Simulation summary

BEEF-vdW on rescaled rev-vdW-DF2 geometries gives As substituting for one Rh atom 0.7 Å beneath the stepped Rh(211) surface (remark: the same calculation in rev-vdW-DF2 missed its lab check on pure metals) a ΔE for host + AsH$_{3}$(g) → host with As in place of one Rh + 3/2 H$_{2}$(g) + Rh(s) of -2.20 eV and a ΔE$_{seg}$ (this site minus the equivalent site at 4.5 Å depth) of -1.46 eV.
rev-vdW-DF2 gives Cu in place of one Mo atom 1.2 Å below the Si-terminated hexagonal MoSi2(10-11) surface (remark: this method missed its lab check on pure metals) a reaction energy ΔE for host + Cu(s) → Cu-substituted host + Mo(s) of 1.92 eV and a ΔE$_{seg}$ (this site minus the equivalent site at 4.6 Å depth) of -0.81 eV.
RPBE on rescaled rev-vdW-DF2 geometries gives titanium substituted for one aluminum atom 5.5 Å beneath the aluminum-terminated (110) surface of gamma TiAl (orientation given in four-atom-cell notation) (remark: the same calculation in rev-vdW-DF2 missed its lab check on pure metals) a reaction energy ΔE for host + Ti(s) → Ti-substituted host + Al(s) of 0.91 eV.
BEEF-vdW on rescaled rev-vdW-DF2 geometries predicts that Pt in place of one Nb atom 4.6 Å below the Nb(110) surface (remark: the same calculation in rev-vdW-DF2 missed its lab check on pure metals) has a reaction energy ΔE for host + Pt(s) → Pt-substituted host + Nb(s) of -1.77 eV.
r2SCAN+rVV10 on rescaled rev-vdW-DF2 geometries gives a single As-for-Al substitution 2.2 Å under the mixed Al–Ir termination of IrAl(110) (remark: the same calculation in rev-vdW-DF2 missed its lab check on pure metals) a ΔE for host + AsH$_{3}$(g) → host with As in place of one Al + 3/2 H$_{2}$(g) + Al(s) of 2.30 eV and a ΔE$_{seg}$ (this site minus the equivalent site at 4.4 Å depth) of -0.87 eV.
RPBE on rescaled rev-vdW-DF2 geometries predicts that N in place of one Ni atom 2.0 Å below the ferromagnetic Ni(111) surface (N relaxes off the site) (remark: the same calculation in rev-vdW-DF2 missed its lab check on pure metals) has a ΔE for host + NH$_{3}$(g) → host with N replacing one Ni + 3/2 H$_{2}$(g) + Ni(s, ferromagnetic) of 2.52 eV and a ΔE$_{seg}$ (this site minus the equivalent site at 4.0 Å depth) of -0.46 eV.
BEEF-vdW on rescaled rev-vdW-DF2 geometries predicts that Br in place of one Mo atom 2.1 Å below the Mo(110) surface (remark: the same calculation in rev-vdW-DF2 missed its lab check on pure metals) has an energy to replace one molybdenum atom with bromine, referred to gaseous HBr less half a molecule of H$_{2}$ and to solid molybdenum of 3.99 eV and a ΔE$_{seg}$ (this site minus the equivalent site at 4.4 Å depth) of 0.24 eV.
BEEF-vdW on rescaled rev-vdW-DF2 geometries gives substitutional O at a top-layer Al site of the Al-terminated NiAl(100) surface (optimized geometry has O off its nominal site) (remark: the same calculation in rev-vdW-DF2 missed its lab check on pure metals; the clean slab may be magnetic; metastable, as the impurity lies over 1 eV lower away from the site) an E$_{f}$(O_Al) referenced to H$_{2}$O(g) − H$_{2}$(g) and solid Al of 1.08 eV.
rev-vdW-DF2 predicts that the Si-terminated TaSi$_{2}$(10-12) slab with Br substituted at one Si site 0.4 Å below the surface (optimized geometry has Br off its nominal site) (remark: this method missed its lab check on pure metals) has an energy to replace one silicon atom with bromine, referred to gaseous HBr less half a molecule of H$_{2}$ and to solid silicon of -1.24 eV and a ΔE$_{seg}$ (this site minus the equivalent site at 4.2 Å depth) of -4.46 eV.
RPBE on rescaled rev-vdW-DF2 geometries gives a substitutional Ge impurity at a lattice site 0.3 Å beneath the (10-11) surface of Ru (remark: the same calculation in rev-vdW-DF2 missed its lab check on pure metals) a reaction energy ΔE for host + Ge(s) → Ge-substituted host + Ru(s) of -1.29 eV and a ΔE$_{seg}$ (this site minus the equivalent site at 4.4 Å depth) of -1.54 eV.
RPBE on rescaled rev-vdW-DF2 geometries gives a single Ga-for-Al substitution 4.1 Å under the mixed Al–Co termination of CoAl(110) (remark: the same calculation in rev-vdW-DF2 missed its lab check on pure metals) a ΔE for host + GaH$_{3}$(g) → host with Ga in place of one Al + 3/2 H$_{2}$(g) + Al(s) of -0.48 eV.
RPBE on rescaled rev-vdW-DF2 geometries gives Al/Rh-terminated RhAl(110) with one outermost Al atom replaced by O (optimized geometry has O off its nominal site) (remark: the same calculation in rev-vdW-DF2 missed its lab check on pure metals; metastable, as the impurity lies lower away from the site) an E$_{f}$(O_Al) referenced to H$_{2}$O(g) − H$_{2}$(g) and solid Al of 3.09 eV and a ΔE$_{seg}$ (this site minus the equivalent site at 4.3 Å depth) of -2.42 eV.
BEEF-vdW on rescaled rev-vdW-DF2 geometries gives one As atom filling a single Si vacancy 0.3 Å beneath the Ni/Si-terminated (111) facet of NiSi (shortest axis b, longest axis c) (remark: the same calculation in rev-vdW-DF2 missed its lab check on pure metals) a ΔE for host + AsH$_{3}$(g) → host with As in place of one Si + 3/2 H$_{2}$(g) + Si(s) of -1.02 eV and a ΔE$_{seg}$ (this site minus the equivalent site at 4.9 Å depth) of -1.01 eV.
BEEF-vdW on rescaled rev-vdW-DF2 geometries predicts that one I atom filling a single Sc vacancy 2.6 Å beneath the Al/Sc-terminated (111) facet of Al$_{3}$Sc (optimized geometry has I off its nominal site) (remark: the same calculation in rev-vdW-DF2 missed its lab check on pure metals; metastable, as a structure with a displaced host atom lies lower) has an energy to replace one scandium atom with iodine, referred to gaseous HI less half a molecule of H$_{2}$ and to solid scandium of 3.51 eV and a ΔE$_{seg}$ (this site minus the equivalent site at 4.9 Å depth) of -2.00 eV.
BEEF-vdW on rescaled rev-vdW-DF2 geometries gives S in place of one Ni atom 3.8 Å below the Ni-terminated δ-Ni2Si(100) surface (axes b < a < c, S relaxes off the site) (remark: the same calculation in rev-vdW-DF2 missed its lab check on pure metals; the clean slab may be magnetic) a substitution energy E$_{sub}$ with μ_S = E(H$_{2}$S) − E(H$_{2}$) in the gas phase and μ_Ni from FM bulk Ni of 2.09 eV.
r2SCAN+rVV10 on rescaled rev-vdW-DF2 geometries predicts that Si-terminated tetragonal WSi$_{2}$(112) with one W atom 3.1 Å below the surface replaced by I (remark: the same calculation in rev-vdW-DF2 missed its lab check on pure metals; metastable, as a structure with a displaced host atom lies over 1 eV lower) has an energy to replace one tungsten atom with iodine, referred to gaseous HI less half a molecule of H$_{2}$ and to solid tungsten of 6.80 eV.
r2SCAN+rVV10 on rescaled rev-vdW-DF2 geometries predicts that N substituting for one Ir atom 0.7 Å beneath the stepped Ir(211) surface (optimized geometry has N off its nominal site) (remark: the same calculation in rev-vdW-DF2 missed its lab check on pure metals; metastable, as the impurity lies over 1 eV lower away from the site) has a ΔE for host + NH$_{3}$(g) → host with N in place of one Ir + 3/2 H$_{2}$(g) + Ir(s) of 2.66 eV and a ΔE$_{seg}$ (this site minus the equivalent site at 4.6 Å depth) of -2.07 eV.
RPBE on rescaled rev-vdW-DF2 geometries predicts that Si/Ti-terminated C54-TiSi$_{2}$(131) with one Ti atom at 2.8 Å depth replaced by Cl (indexed with a < b < c, Cl off-site after relaxation) (remark: the same calculation in rev-vdW-DF2 missed its lab check on pure metals; metastable, as a structure with a displaced host atom lies over 1 eV lower) has an energy to replace one titanium atom with chlorine, referred to gaseous HCl less half a molecule of H$_{2}$ and to solid titanium of 5.36 eV.
BEEF-vdW on rescaled rev-vdW-DF2 geometries predicts that F in place of one Pt atom in the top plane of the Pt(111) surface (F relaxes off the site) (remark: the same calculation in rev-vdW-DF2 missed its lab check on pure metals) has an energy to replace one platinum atom with fluorine, referred to gaseous HF less half a molecule of H$_{2}$ and to solid platinum of 1.38 eV and a ΔE$_{seg}$ (this site minus the equivalent site at 4.6 Å depth) of -1.52 eV.
RPBE on r2SCAN geometries gives W_Ta in a-TaN (averaged over sites) (remark: not checked against measurements; a learned potential made the glass) a substitution energy relative to bulk W and bulk Ta of 1.49 eV.
BEEF-vdW on rescaled rev-vdW-DF2 geometries gives a single C-for-Al substitution 2.1 Å under the mixed Al–Ru termination of RuAl(110) (optimized geometry has C off its nominal site) (remark: the same calculation in rev-vdW-DF2 missed its lab check on pure metals; metastable, as a structure with a displaced host atom lies lower) a formation energy of substitutional C at the Al site with respect to CH$_{4}$(g) − 2 H$_{2}$(g) and Al(s) of 4.76 eV and a ΔE$_{seg}$ (this site minus the equivalent site at 4.2 Å depth) of -0.18 eV.
r²SCAN predicts that Li_Ru in a-Ru$_{50}$Ta$_{50}$ (averaged over sites) (remark: not checked against measurements; a learned potential made the glass; only 2 sites gave a value) has a substitution energy relative to bulk Li and bulk Ru of 0.92 eV.
rev-vdW-DF2 gives the Si-terminated IrSi(011) slab with Ni substituted at one Si site 4.5 Å below the surface (shortest axis b, longest axis c) (remark: this method missed its lab check on pure metals) a substitutional incorporation energy of Ni from its ferromagnetic elemental solid, with the displaced Si placed in solid Si of 2.67 eV.
BEEF-vdW on rescaled rev-vdW-DF2 geometries predicts that a substitutional Pt impurity at a lattice site 1.9 Å beneath the (100) surface of Pd (remark: the same calculation in rev-vdW-DF2 missed its lab check on pure metals) has a reaction energy ΔE for host + Pt(s) → Pt-substituted host + Pd(s) of -0.05 eV and a ΔE$_{seg}$ (this site minus the equivalent site at 3.9 Å depth) of 0.02 eV.
rev-vdW-DF2 gives Ni_Rh in RhSi(011) (structure type MnP, Si termination, depth 0.5 Å) (shortest axis b, longest axis c) (remark: this method missed its lab check on pure metals) a substitutional incorporation energy of Ni from its ferromagnetic elemental solid, with the displaced Rh placed in solid Rh of 0.45 eV and a ΔE$_{seg}$ (this site minus the equivalent site at 3.3 Å depth) of -0.15 eV.
BEEF-vdW on rescaled rev-vdW-DF2 geometries gives a substitutional Al impurity at a lattice site 2.2 Å beneath the (110) surface of W (remark: the same calculation in rev-vdW-DF2 missed its lab check on pure metals) a reaction energy ΔE for host + Al(s) → Al-substituted host + W(s) of 0.20 eV and a ΔE$_{seg}$ (this site minus the equivalent site at 4.4 Å depth) of 0.13 eV.
RPBE on rescaled rev-vdW-DF2 geometries predicts that the Si-terminated PtSi(011) slab with As substituted at one Si site 5.1 Å below the surface (shortest axis b, longest axis c) (remark: the same calculation in rev-vdW-DF2 missed its lab check on pure metals) has a ΔE for host + AsH$_{3}$(g) → host with As in place of one Si + 3/2 H$_{2}$(g) + Si(s) of 0.79 eV.
PBEsol on r2SCAN geometries gives Cu_Mo in a-Mo$_{2}$C (averaged over sites) (remark: not checked against measurements; a learned potential made the glass) a substitution energy relative to bulk Cu and bulk Mo of 0.87 eV.
BEEF-vdW on rescaled rev-vdW-DF2 geometries gives a substitutional I impurity at a lattice site 2.1 Å beneath the (111) surface of Cu (remark: the same calculation in rev-vdW-DF2 missed its lab check on pure metals; metastable, as a structure with a displaced host atom lies over 1 eV lower) an energy to replace one copper atom with iodine, referred to gaseous HI less half a molecule of H$_{2}$ and to solid copper of 2.30 eV and a ΔE$_{seg}$ (this site minus the equivalent site at 4.1 Å depth) of -0.18 eV.
r2SCAN+rVV10 on rescaled rev-vdW-DF2 geometries predicts that P in place of one N atom 4.3 Å below the TiN(100) surface (remark: the same calculation in rev-vdW-DF2 missed its lab check on pure metals) has a substitution energy (P taken from gaseous PH3 minus 3/2 H2, N returned to gaseous NH3 minus 3/2 H2) of 3.65 eV.
r2SCAN+rVV10 on rescaled rev-vdW-DF2 geometries gives Ta in place of one Al atom in the top plane of the Al-terminated Al3Ta(110) surface (remark: the same calculation in rev-vdW-DF2 missed its lab check on pure metals) a reaction energy ΔE for host + Ta(s) → Ta-substituted host + Al(s) of 2.26 eV and a ΔE$_{seg}$ (this site minus the equivalent site at 5.3 Å depth) of 0.75 eV.